formula; space group; functional; remark; K/μ; speed of sound (longitudinal) [km/s]; v_t [km/s]; average sound velocity [km/s]; Debye temperature (Θ_D) [K]; minimum lattice thermal conductivity [W m⁻¹ K⁻¹]
Ca2IrZn3; #194; r2SCAN; metallic, and in good metals electrons carry most of the heat; 2.28; 4.14; 2.18; 2.43; 274; 0.67
Ti4ZnSn; #12; r2SCAN; metallic, and in good metals electrons carry most of the heat; 1.75; 5.76; 3.28; 3.64; 420; 1.0
LiCa2Si3; #58; r2SCAN; metallic, and in good metals electrons carry most of the heat; 1.34; 6.88; 4.21; 4.65; 498; 1.1
FeCo3N; Pm-3m; r2SCAN; metallic, and in good metals electrons carry most of the heat; 2.07; 6.96; 3.77; 4.21; 577; 1.7
Sc3CuGe3; #12; r2SCAN; metallic, and in good metals electrons carry most of the heat; 1.58; 5.85; 3.42; 3.80; 432; 1.0
Sr2Ag4InGa3; P-4m2; r2SCAN; metallic, and in good metals electrons carry most of the heat; 2.76; 3.61; 1.78; 2.00; 210; 0.50
Ta3V(PO4)6; P1; r²SCAN+U; -; 1.63; 5.72; 3.32; 3.68; 454; 1.2
PbFCl-type NdSF; -; r2SCAN; -; 1.96; 5.48; 3.02; 3.36; 382; 0.93
Sc2Fe3Ir; #166; r2SCAN; metallic, and in good metals electrons carry most of the heat; 1.83; 5.54; 3.11; 3.46; 416; 1.1
Ag5Zn2Al2; #2; r2SCAN; metallic, and in good metals electrons carry most of the heat; 3.12; 3.94; 1.87; 2.10; 246; 0.66
NdCoSb2; #129; r2SCAN; metallic, and in good metals electrons carry most of the heat; 1.79; 4.06; 2.30; 2.56; 265; 0.58
Sr2CaSn2; #127; r2SCAN; metallic, and in good metals electrons carry most of the heat; 1.34; 3.98; 2.43; 2.69; 244; 0.46